First-principles data

* boron phosphide [F-43m], Sn on P's site at the coherent twin boundary on (111), rotation twin, charge state -1, relative to the same bulk site on the lower-energy side of the polar boundary: PBEsol on rescaled r2SCAN geometries (VASP) (remark: not checked against measurements; uncertain by about 0.005 eV from the potential step across the fault) segregation energy in a hexagonally stacked layer 1.0 Å from the fault centre towards the cation face -0.163 eV, site energy at 1.6 Å from the fault center toward the anion face (cubic stacking) -0.025 eV